First-principles data

r2SCAN meta-GGA predicts that tetragonal Ag2Sb2TeSe3 [I4/mmm] (remark: doubtful: the cell and its end members may not have kept one structure) has a mixing enthalpy with respect to P4/mmm AgSbTe2 and P4/mmm AgSbSe2 of 1.141 meV atom⁻¹. DFT-LDA predicts that AgSbTeSe [I-4m2] (remark: doubtful: it includes the strain energy of another functional's geometry) has a mixing enthalpy with respect to P4/mmm AgSbTe2 and P4/mmm AgSbSe2 of 20.45 meV atom⁻¹.